First-principles data

* Cu8Li3Zn3 (C2/m, No. 12): hybrid DFT (HSE06) density of electronic states g(E) within roughly 0.4 eV on either side of the Fermi level 0.228 states/eV per atom
* D019 WIr3 (P63/mmc), Lu substituting for W, 1 in 6: optB86b-vdW density of electronic states g(E) within roughly 0.4 eV on either side of the Fermi level 0.483 states/eV per atom
* Ti3Al (I4/mmm, No. 139): r2SCAN+SOC density of electronic states g(E) within roughly 0.4 eV on either side of the Fermi level 1.000 states/eV per atom
* Co2Ni3PtSi6 (Pm, No. 6): rSCAN density of electronic states g(E) within roughly 0.4 eV on either side of the Fermi level 0.255 states/eV per atom
* Nb2AlC MAX phase, Cd_Al, 1 in 8: HSE03+SOC density of electronic states g(E) within roughly 0.4 eV on either side of the Fermi level 0.333 states/eV per atom
* BaIrPdIn2 (Cmme): DFT (r2SCAN) density of electronic states g(E) within roughly 0.4 eV on either side of the Fermi level 0.526 states/eV per atom
* RuSn2 (I4/mcm, No. 140): LAK density of electronic states g(E) within roughly 0.4 eV on either side of the Fermi level 0.593 states/eV per atom
* Zr2NiAl8 (P4/mmm, No. 123), Co_Ni, 1 in 4: hybrid DFT (HSE06) density of electronic states g(E) within roughly 0.4 eV on either side of the Fermi level 0.301 states/eV per atom
* Ag4CuIn (P4/mmm, No. 123): r2SCAN+D3(BJ) (remark: doubtful) density of electronic states g(E) within roughly 0.4 eV on either side of the Fermi level 0.288 states/eV per atom
* Pt7PdGe2Si6 (Pm, No. 6), V_Pt^× (site 4 of 7), 32-atom cell: AM05 density of electronic states g(E) within roughly 0.4 eV on either side of the Fermi level 0.271 states/eV per atom
* NbAuAl (P-6m2, No. 187), Ga_Al, 1 in 12: DFT (r2SCAN) density of electronic states g(E) within roughly 0.4 eV on either side of the Fermi level 0.576 states/eV per atom
* Zr3Ta5C8 (Cm), neutral Zr vacancy (site 3 of 3), 48-atom cell: rMS-RPBEl density of electronic states g(E) within roughly 0.4 eV on either side of the Fermi level 0.270 states/eV per atom
* Pd3Al (P4/mbm, No. 127), Ga_Al, 1 in 8: DFT (r2SCAN) density of electronic states g(E) within roughly 0.4 eV on either side of the Fermi level 0.546 states/eV per atom
* Co8Si (I4/mmm, No. 139), Zn_Co (next to 11 Co and 1 Si), 1 in 24: r2SCAN+rVV10 density of electronic states g(E) within roughly 0.4 eV on either side of the Fermi level 0.751 states/eV per atom, spin polarization near the Fermi level -60.80 %, net μ_spin per cell 39.46 Bohr magnetons, largest single-site spin moment (m_max) 1.848 Bohr magnetons
* Y5Si3 (P63/mcm), Na substituting for Si, 16.7% Na: AM05 density of electronic states g(E) within roughly 0.4 eV on either side of the Fermi level 0.856 states/eV per atom
* Ru3RhAl4 (I4/mmm, No. 139): MVS density of electronic states g(E) within roughly 0.4 eV on either side of the Fermi level 0.585 states/eV per atom